Computed values

Task: estimate the r²SCAN result for Ni3Fe (space group Pmmn).
Answer: mean Bader atomic volume of iron 10.1 Å3 and mean Bader atomic volume of nickel 11.1 Å3